DFT results

HSE06 run on Pd4In3GaSn4 (space group P-43m, No. 215) finished: compression modulus = 89 GPa
LDA run on Ti2Pt (space group I4/mmm) finished: compression modulus = 189 GPa